First-principles data

Crystal	Symmetry	System	expt.	Theory	Remark	Surface energy [J m⁻²]
LaAu2Si2 (lanthanum gold silicide)	I4/mmm	(100) face, thickness t = 8.8 Å	-	DFT (PBE)	-	1.1
tetragonal tungsten disilicide(001) surface	-	thickness t = 7.8 Å	-	DFT (PBE)	doubtful: it includes the strain energy of another functional's geometry	2.5
Al2GaP2As	Imm2	(010) surface, 11.7 Å film	-	DFT (PBE)	doubtful: it includes the strain energy of another functional's geometry	0.9
PbRuO4 (lead ruthenium oxide)	P-421m	(100) face, thickness t = 7.1 Å	-	DFT (LDA)	doubtful: it includes the strain energy of another functional's geometry	0.7
Ga3Al2P5 (gallium aluminum phosphide)	R3m	(11-20) face, thickness t = 5.8 Å	-	PET-MAD-S 1.6 (machine-learned potential)	-	1.0
Ni-Pd compound NiPd	R-3m	(11-20) face, thickness t = 5.4 Å	-	PET-OMat-S (machine-learned potential)	-	1.8
CoNiSi4 (cobalt nickel silicide)	Pmmn	(100) face, thickness t = 7.6 Å	-	PET-OMat-S (machine-learned potential)	-	1.5
Cd2PCl(11-20) surface	P3m1	thickness t = 6.5 Å	-	PBE+D3(BJ)	doubtful: it includes the strain energy of another functional's geometry	0.4
Rb2NiTe2	Immm	(010) surface, 16.3 Å film	-	DFT (PBE)	-	0.3
CdSb2 (cadmium antimonide)	Pna21	(100) face, thickness t = 17.0 Å	-	DFT (r2SCAN)	-	0.3
bcc tantalum(111) surface	-	thickness t = 16.3 Å	Ta (bcc, Im-3m): mean surface energy = 2.9 J/m² (best value, extrapolated to 0 K)	EAM (force field)	-	2.5
Ca2Y2CAs2	P-6m2	(11-20) surface, 6.2 Å film	-	DFT (LDA)	doubtful: it includes the strain energy of another functional's geometry	1.0
Cu-Pt compound CuPt	P4/mmm	(110) face, thickness t = 5.9 Å	-	DFT (PBEsol)	doubtful: it includes the strain energy of another functional's geometry	2.1
AuGa	Pnma	(001) surface, 16.1 Å film	-	optB88-vdW	doubtful: it includes the strain energy of another functional's geometry	1.0
fcc cobalt(111) surface	-	thickness t = 8.0 Å	Co (Fm-3m): mean surface energy = 2.282 J/m² (high temperature, near melting point)	PW91	doubtful: it includes the strain energy of another functional's geometry	2.0
rutile vanadium dioxide(100) surface	-	thickness t = 11.3 Å	-	PET-OMat-S (machine-learned potential)	-	1.0
delta′-dititanium nitride(110) surface	-	thickness t = 5.8 Å	-	DFT (PBE)	doubtful: it includes the strain energy of another functional's geometry	2.7
GaAlN2 (gallium aluminum nitride)	P3m1	(11-20) face, thickness t = 4.7 Å	-	PET-OMAD-S (machine-learned potential)	-	2.1
rock-salt yttrium nitride(110) surface	-	thickness t = 6.9 Å	-	DFT (LDA)	doubtful: it includes the strain energy of another functional's geometry	2.4
Mn-Fe-Pd-Ni compound MnFePdNi	P4mm	(110) face, thickness t = 5.7 Å	-	DFT (PBEsol)	-	2.0
In (indium)	I4/mmm	(101) face, thickness t = 8.3 Å	In (I4/mmm): mean surface energy = 0.6 J/m²	PET-OMat-S (machine-learned potential)	-	0.2
Al4PBi2Sb(11-20) surface	P3m1	thickness t = 4.3 Å	-	PET-OMAD-S (machine-learned potential)	-	0.4
In2GaAlN4	P3m1	(11-20) surface, 6.7 Å film	-	DFT (PBE)	-	1.2
Sb2AsS2(110) surface	C2/m	thickness t = 11.0 Å	-	DFT (PBEsol)	-	0.6
BiSb (bismuth antimonide)	R3m	(11-20) face, thickness t = 4.4 Å	-	DFT (PBEsol)	-	0.3
MoSi2-type Ti2Zn	I4/mmm	(001) surface, 21.4 Å film	-	DFT (PBEsol)	-	2.5
WGeSi	C2/m	(001) surface, 18.1 Å film	-	PET-OMAD-S (machine-learned potential)	-	1.6
TiSi (titanium monosilicide)	Cmmm	(010) face, thickness t = 6.2 Å	-	LDA (VWN)	doubtful: it includes the strain energy of another functional's geometry	1.5
Co-Pd compound CoPd	Pmmm	(110) face, thickness t = 8.5 Å	-	DFT (PBEsol)	-	1.9
Rb5H4Cl(001) surface	I4/mmm	thickness t = 9.3 Å	-	DFT (PBE)	-	0.1
TiNiSi4 (titanium nickel silicide)	R-3m	(11-20) face, thickness t = 7.3 Å	-	PET-OMat-S (machine-learned potential)	-	1.4
SrLaBi	I4/mmm	(100) surface, 9.8 Å film	-	DFT (r2SCAN)	doubtful: it includes the strain energy of another functional's geometry	0.7